When PdSrBa2 in Immm, No. 71 is calculated with r2SCAN+rVV10, the R at λ = 450 nm is 47 %, the R at λ = 550 nm is 51 %, the R at λ = 633 nm is 53 % and the R at λ = 650 nm is 54 %.
When InZr3N in R-3c, No. 167 is calculated with DFT (r2SCAN), the R at λ = 450 nm is 52 %, the R at λ = 550 nm is 51 %, the R at λ = 633 nm is 45 % and the R at λ = 650 nm is 46 %.
When Rh4Sr2Ge3Sb in P-4m2, No. 115 is calculated with DFT (r2SCAN), the R at λ = 450 nm is 42 %, the R at λ = 550 nm is 49 %, the R at λ = 633 nm is 60 % and the R at λ = 650 nm is 61 %.
We ran r2SCAN+rVV10 on Bi4Ag3PdBa2 in P-4m2, No. 115 and found that its R at λ = 450 nm is 48 %, its R at λ = 550 nm is 43 %, its R at λ = 633 nm is 40 % and its R at λ = 650 nm is 40 %.
We ran r2SCAN+rVV10 on IrLa6S5 in C2/m, No. 12 and found that its R at λ = 450 nm is 29 %, its R at λ = 550 nm is 14 %, its R at λ = 633 nm is 27 % and its R at λ = 650 nm is 32 %.
When Cu2Pt9W in P4/mmm, No. 123 is calculated with DFT (r2SCAN), the R at λ = 450 nm is 64 %, the R at λ = 550 nm is 69 %, the R at λ = 633 nm is 72 % and the R at λ = 650 nm is 72 %.
We ran DFT (r2SCAN) on PdDyAs in Pnma, No. 62 and found that its R at λ = 450 nm is 44 %, its R at λ = 550 nm is 47 %, its R at λ = 633 nm is 47 % and its R at λ = 650 nm is 47 %.
When Pd6NaSi4 in P-6m2, No. 187 is calculated with DFT (r2SCAN), the R at λ = 450 nm is 51 %, the R at λ = 550 nm is 46 %, the R at λ = 633 nm is 51 % and the R at λ = 650 nm is 54 %.
When TaNiPd in Cmcm is calculated with DFT (r2SCAN), the R at λ = 450 nm is 51 %, the R at λ = 550 nm is 53 %, the R at λ = 633 nm is 52 % and the R at λ = 650 nm is 52 %.
When ordered Hf0.5Ti0.5Bi2 in I422, No. 97 is calculated with r2SCAN+rVV10, the R at λ = 450 nm is 58 %, the R at λ = 550 nm is 58 %, the R at λ = 633 nm is 58 % and the R at λ = 650 nm is 58 %.
We ran DFT (r2SCAN) on SnIn3Au4Ba2 in P-4m2, No. 115 and found that its R at λ = 450 nm is 58 %, its R at λ = 550 nm is 64 %, its R at λ = 633 nm is 68 % and its R at λ = 650 nm is 69 %.
When CuSc in Pnma, No. 62 is calculated with DFT (r2SCAN), the R at λ = 450 nm is 48 %, the R at λ = 550 nm is 48 %, the R at λ = 633 nm is 51 % and the R at λ = 650 nm is 52 %.
We ran DFT (r2SCAN) on Sr2Ag3Al in Cm and found that its R at λ = 450 nm is 59 %, its R at λ = 550 nm is 66 %, its R at λ = 633 nm is 63 % and its R at λ = 650 nm is 63 %.
We ran DFT (r2SCAN) on Al2PtLa in Cmcm, No. 63 and found that its R at λ = 450 nm is 51 %, its R at λ = 550 nm is 57 %, its R at λ = 633 nm is 57 % and its R at λ = 650 nm is 57 %.
We ran DFT (r2SCAN) on AgPd2Mg5 in Pbam, No. 55 and found that its R at λ = 450 nm is 63 %, its R at λ = 550 nm is 76 %, its R at λ = 633 nm is 74 % and its R at λ = 650 nm is 73 %.
We ran DFT (r2SCAN) on GaRuCr in I4mm, No. 107 and found that its R at λ = 450 nm is 54 %, its R at λ = 550 nm is 55 %, its R at λ = 633 nm is 55 % and its R at λ = 650 nm is 55 %.
When Sc2ZnN in Cmcm is calculated with DFT (r2SCAN), the R at λ = 450 nm is 43 %, the R at λ = 550 nm is 43 %, the R at λ = 633 nm is 50 % and the R at λ = 650 nm is 51 %.
When SnY8Ge3Te4 in R-3m, No. 166 is calculated with r2SCAN+rVV10, the R at λ = 450 nm is 34 %, the R at λ = 550 nm is 36 %, the R at λ = 633 nm is 39 % and the R at λ = 650 nm is 39 %.
We ran DFT (r2SCAN) on Al2NiZr in R-3m, No. 166 and found that its R at λ = 450 nm is 52 %, its R at λ = 550 nm is 49 %, its R at λ = 633 nm is 49 % and its R at λ = 650 nm is 49 %.
When Pd2Rh2Nb in Cmcm, No. 63 is calculated with DFT (r2SCAN), the R at λ = 450 nm is 66 %, the R at λ = 550 nm is 63 %, the R at λ = 633 nm is 62 % and the R at λ = 650 nm is 62 %.
When La3Cu2Ga in Cmmm is calculated with DFT (r2SCAN), the R at λ = 450 nm is 52 %, the R at λ = 550 nm is 58 %, the R at λ = 633 nm is 58 % and the R at λ = 650 nm is 58 %.
When Cu3Si in Cmmm is calculated with DFT (r2SCAN), the R at λ = 450 nm is 66 %, the R at λ = 550 nm is 69 %, the R at λ = 633 nm is 69 % and the R at λ = 650 nm is 69 %.
We ran DFT (r2SCAN) on Ga6Cu6Mg in Immm, No. 71 and found that its R at λ = 450 nm is 71 %, its R at λ = 550 nm is 71 %, its R at λ = 633 nm is 69 % and its R at λ = 650 nm is 69 %.
We ran DFT (r2SCAN) on Ga2Pd2ScBa in P-3m1, No. 164 and found that its R at λ = 450 nm is 47 %, its R at λ = 550 nm is 45 %, its R at λ = 633 nm is 60 % and its R at λ = 650 nm is 61 %.